DFT results

## reaction Ru(cymene)(chd)* → Ru(cyclo[C(C(CH3)2)CHCHC(CH3)CHCH])(chd)* + H* on Ru(0001), chd: 1,3-cyclohexadiene, cymene: p-cymene
optB88-vdW//rev-vdW-DF2 results
remark: this method puts whole depositions too far uphill; a bond is so stretched that an adsorbate may be little more than its pieces
surface reaction energy ΔE, each adsorbate in its own cell: -2.16 eV